Simulation summary

* surface reaction MoO2F_ads → MoO2_ads + F_ads on Mo(110) with 16.9 × 10¹⁴ cm⁻² of preadsorbed Si, surface cell area 1.12 nm²: optB88-vdW//rev-vdW-DF2 (remark: the same calculation in rev-vdW-DF2 missed its lab check on clean surfaces' barriers; the barrier may be too high, as the path starts above the reactants' lowest state) activation barrier for the back reaction starting from separately adsorbed products 1.14 eV, ΔE_TS relative to the clean surface (gas-phase reference for both) 2.11 eV
* the reaction Si2H6* → SiH3SiH2* + H* on Ru(0001) precovered with 11.8 Si per nm², 1.02 nm² cell: rev-vdW-DF2 (remark: this method missed its lab check on clean surfaces' barriers; the surface itself rearranges; the layer rearranges into a lower form than its reference; the layer has a lower arrangement that the search missed) activation barrier for the back reaction starting from separately adsorbed products 1.74 eV